With HSE06 on r2SCAN geometries, we obtain for an O atom (bonded to 2 In, 1 Ga and 1 Zn at 1.83 to 2.63 Å) in InGaZnO4 (amorphous, low density, 5.24 g/cm³) (melt-quench model no. 2, without defects) (remark: such values missed their lab check; a learned potential made the glass) a ¹⁷O quadrupole coupling C_Q (eQV_zz/h) of 4.35 MHz.
Calculations on an O atom (bonded to 3 In at 2.05 to 2.17 Å) in amorphous In-Ga-Zn oxide (In:Ga:Zn = 2:1:1) (defect-free, quenched sample 2) with r2SCAN with semicore states (remark: such values missed their lab check; a learned potential made the glass) yield a ¹⁷O quadrupole coupling C_Q (eQV_zz/h) of -2.21 MHz.
Calculations on an O atom (bonded to 4 In; 3.18 Å from the defect) at interstitial H (charge +1; as a hydroxyl; nearest metals In at 2.5 Å, In at 2.6 Å, In at 2.8 Å, In at 2.9 Å and In at 2.9 Å) in indium gallium oxide (amorphous, 3 In per 1 Ga) with r2SCAN meta-GGA (remark: such values missed their lab check; a learned potential made the glass) yield a ¹⁷O quadrupole coupling C_Q (eQV_zz/h) of -2.55 MHz and an EFG tensor asymmetry of 0.56.
Calculations on an O atom (bonded to 1 Ga and 3 Zn; 2.77 Å from the defect) at interstitial H (charge +1; as a hydroxyl; nearest metals Zn at 2.2 Å, Zn at 2.4 Å, Zn at 2.5 Å, Ga at 2.7 Å and Zn at 2.9 Å) in gallium zinc oxide (amorphous, 2 Ga per 1 Zn) with HSE06 on r2SCAN geometries (remark: such values missed their lab check; a learned potential made the glass) yield a ¹⁷O quadrupole coupling C_Q (eQV_zz/h) of -4.17 MHz.
Calculations on an O atom (bonded to 2 In and 2 Zn; 2.47 Å from the defect) (the higher in coupling of 2 such) at interstitial H (charge -1; as H on metal; nearest metals Zn at 1.7 Å, Zn at 1.8 Å, In at 2.8 Å, Zn at 2.9 Å and Zn at 3.1 Å) in indium zinc oxide (amorphous, 1 In per 1 Zn) with HSE06 on r2SCAN geometries (remark: such values missed their lab check; a learned potential made the glass; usually not the lowest form at this charge) yield a ¹⁷O quadrupole coupling C_Q (eQV_zz/h) of 3.80 MHz.
Calculations on an O atom (bonded to 2 Ga and 1 Zn at 1.82 to 2.02 Å) in amorphous InGaZnO_x (In/Ga/Zn molar ratio 1/3/2) (melt-quench model no. 2, without defects) with r2SCAN meta-GGA (remark: such values missed their lab check; a learned potential made the glass) yield a ¹⁷O quadrupole coupling C_Q (eQV_zz/h) of 4.71 MHz and an EFG tensor asymmetry of 0.57.
Calculations on an O atom (bonded to 1 In and 3 Zn; 3.93 Å from the defect) at an O vacancy holding two H (charge 0; as two H on metals; the missing O was bonded to 2 Ga and 1 Zn; nearest metals Zn at 1.9 Å, Ga at 1.9 Å, Ga at 2.1 Å, Ga at 3.0 Å and Ga at 3.1 Å) in amorphous In-Ga-Zn oxide (In:Ga:Zn = 1:1:4) with r2SCAN meta-GGA (remark: such values missed their lab check; a learned potential made the glass; includes a lasting rearrangement of the glass) yield a ¹⁷O quadrupole coupling C_Q (eQV_zz/h) of 3.12 MHz and an EFG tensor asymmetry of 0.32.
Calculations on an O atom (bonded to 1 Ga and 3 Zn at 1.88 to 2.06 Å) in amorphous Ga-Zn oxide (Ga:Zn = 1:2) (defect-free, quenched sample 2) with r2SCAN meta-GGA (remark: such values missed their lab check; a learned potential made the glass; the sign means little, as η is near 1) yield a ¹⁷O quadrupole coupling C_Q (eQV_zz/h) of -2.43 MHz and an EFG tensor asymmetry of 0.96.
With HSE06 on r2SCAN geometries, we obtain for an O atom (bonded to 3 In and 1 Ga at 1.99 to 2.24 Å) in amorphous InGaZnO_x (In/Ga/Zn molar ratio 10/1/1) (melt-quench model no. 3, without defects) (remark: such values missed their lab check; a learned potential made the glass) a ¹⁷O quadrupole coupling C_Q (eQV_zz/h) of 1.81 MHz.
Calculations on an O atom (bonded to 3 Zn at 1.85 to 1.95 Å) in gallium zinc oxide (amorphous, 1 Ga per 5 Zn) (melt-quench model no. 1, without defects) with HSE06 on r2SCAN geometries (remark: such values missed their lab check; a learned potential made the glass) yield a ¹⁷O quadrupole coupling C_Q (eQV_zz/h) of 4.81 MHz.
Calculations on an O atom (bonded to 1 In, 1 Ga and 1 Zn; 3.60 Å from the defect) at an O vacancy (charge +2; the missing O was bonded to 2 In, 1 Ga and 1 Zn; nearest metals In at 2.4 Å, In at 2.5 Å, Zn at 2.6 Å, Ga at 2.8 Å and Zn at 2.9 Å) in amorphous In-Ga-Zn oxide (In:Ga:Zn = 2:1:3) with HSE06 on r2SCAN geometries (remark: such values missed their lab check; a learned potential made the glass) yield a ¹⁷O quadrupole coupling C_Q (eQV_zz/h) of 4.47 MHz.
Calculations on an O atom (bonded to 3 Ga; 3.92 Å from the defect) at interstitial H (charge +1; as a hydroxyl; nearest metals Ga at 2.3 Å, Zn at 2.5 Å, Zn at 2.9 Å, In at 3.0 Å and In at 3.1 Å) in amorphous InGaZnO_x (In/Ga/Zn molar ratio 2/2/1) with r2SCAN meta-GGA (remark: such values missed their lab check; a learned potential made the glass) yield a ¹⁷O quadrupole coupling C_Q (eQV_zz/h) of 4.85 MHz and an EFG tensor asymmetry of 0.46.